Task: estimate the DFT-PBEsol result for intermetallic Pt$_{2}$AuCu$_{3}$ [P4/mmm].
Answer: elastic constant C44 116.6 GPa and Poisson's ratio (Hill average) 0.400

Q: What does DFT-PBEsol give for ordered In$_{0.5}$Ga$_{0.5}$N [Cm]?
A: The longitudinal speed of sound in a polycrystal is 6.210 km/s, the transverse speed of sound in a polycrystal is 3.347 km/s and the elastic Debye temperature is 469.1 K.